Formula	Symmetry	Case	Method	Result
trigonal SrRh2O6	P-31m, trigonal	(11-20) slab, 7.8 Å thick film	r2SCAN	DOS near EF (about ±0.2 eV) 0.223 states/eV per atom; spin polarization around the Fermi energy -91.09 %; maximum spin magnetic moment on a single atom 0.481 Bohr magnetons
hexagonal ZrCu2Sn	P63/mmc, hexagonal	(10-10) slab, 11.1 Å thick film	HSE06	DOS near EF (about ±0.2 eV) 0.278 states/eV per atom
tetragonal Au4Cu	I4/m, tetragonal	(100) slab, 12.8 Å thick film	HSE06	DOS near EF (about ±0.2 eV) 0.208 states/eV per atom
orthorhombic Cr3CN	Cmcm, orthorhombic	-	HSE06	DOS near EF (about ±0.2 eV) 0.655 states/eV per atom
tetragonal Co2B	I4/mcm, tetragonal	(100) slab, 7.4 Å thick film	HSE06	DOS near EF (about ±0.2 eV) 0.109 states/eV per atom; spin polarization around the Fermi energy 37.78 %; maximum spin magnetic moment on a single atom 1.802 Bohr magnetons
orthorhombic YHfNi2Al4	Amm2, orthorhombic	-	r2SCAN	DOS near EF (about ±0.2 eV) 0.258 states/eV per atom
rhombohedral Mn3Ga4	R-3m, rhombohedral	-	r2SCAN+rVV10	DOS near EF (about ±0.2 eV) 0.434 states/eV per atom; spin polarization around the Fermi energy -25.76 %; maximum spin magnetic moment on a single atom 3.162 Bohr magnetons
orthorhombic BaIrAs2	Cmcm, orthorhombic	-	r2SCAN+D3(BJ)-ATM+SOC	DOS near EF (about ±0.2 eV) 0.378 states/eV per atom
monoclinic V6C5	C2/m	(110) surface, 8.4 Å film	r2SCAN	DOS near EF (about ±0.2 eV) 0.631 states/eV per atom
trigonal Pt3Pd2Zn4	P-3m1, trigonal	(11-20) slab, 4.3 Å thick film	HSE06	DOS near EF (about ±0.2 eV) 0.305 states/eV per atom
rhombohedral Ti2PS2	R-3m, rhombohedral	2D sheet, 2L	r2SCAN+D3(BJ)	DOS near EF (about ±0.2 eV) 0.465 states/eV per atom
monoclinic Ta2NbMo8	C2/m, monoclinic	(100) slab, 7.8 Å thick film	r2SCAN	DOS near EF (about ±0.2 eV) 0.996 states/eV per atom
Mg2Cu	Fddd	(010) surface, 6.7 Å film	PBEsol	DOS near EF (about ±0.2 eV) 0.522 states/eV per atom
orthorhombic SrAg5Se4	Immm, orthorhombic	-	r2SCAN	DOS near EF (about ±0.2 eV) 0.462 states/eV per atom
tetragonal Ru2NiAl2	I4mm, tetragonal	(110) slab, 6.2 Å thick film	r2SCAN	DOS near EF (about ±0.2 eV) 1.001 states/eV per atom
hexagonal ZrNbAlC	P-6m2, hexagonal	(11-20) slab, 6.3 Å thick film	LDA	DOS near EF (about ±0.2 eV) 0.645 states/eV per atom